Formula, Symmetry, Method, Magnetic moment at the Ni site [Bohr magnetons], Magnetic moment at the Ru site [Bohr magnetons]
BNiRu₂Sc, P4/mmm, r²SCAN, 0.06, 0.10